{"formula": "trigonal Pt3NiAl6(11-20) slab", "sg": "P3m1, trigonal", "case": "6.2 Å film", "xc": "PBE", "remark": "doubtful", "electronic density of states near the Fermi level (within about 0.2 eV) [states/eV per atom]": 0.443}
{"formula": "Mg2Pb", "sg": "Fm-3m", "case": "(110) surface, 19.6 Å film", "xc": "PBE", "remark": "doubtful", "electronic density of states near the Fermi level (within about 0.2 eV) [states/eV per atom]": 0.077}
{"formula": "TaNbN", "sg": "P3m1", "case": "(11-20) surface, 4.6 Å film", "xc": "r2SCAN+SOC", "electronic density of states near the Fermi level (within about 0.2 eV) [states/eV per atom]": 0.639}
{"formula": "cubic Mo(110) slab", "sg": "Im-3m, cubic", "case": "4.4 Å film", "xc": "r2SCAN", "electronic density of states near the Fermi level (within about 0.2 eV) [states/eV per atom]": 0.962}
{"formula": "cubic Cs2TaCl6(111) slab", "sg": "Fm-3m, cubic", "case": "12.3 Å film", "xc": "r2SCAN", "electronic density of states near the Fermi level (within about 0.2 eV) [states/eV per atom]": 1.046}
{"formula": "tetragonal Pd2Ni3(110) slab", "sg": "I4/mmm, tetragonal", "case": "5.7 Å film", "xc": "PBE", "electronic density of states near the Fermi level (within about 0.2 eV) [states/eV per atom]": 1.692, "spin polarization around the Fermi energy [%]": -72.19, "max. atomic spin moment ms [μB]": 0.838}
{"formula": "cubic MoRu2Al(110) slab", "sg": "Fm-3m, cubic", "case": "6.4 Å film", "xc": "PBE", "electronic density of states near the Fermi level (within about 0.2 eV) [states/eV per atom]": 0.681}
{"formula": "rhombohedral Ge3C(11-20) slab", "sg": "R3m, rhombohedral", "case": "5.5 Å film", "xc": "r2SCAN", "electronic density of states near the Fermi level (within about 0.2 eV) [states/eV per atom]": 0.443}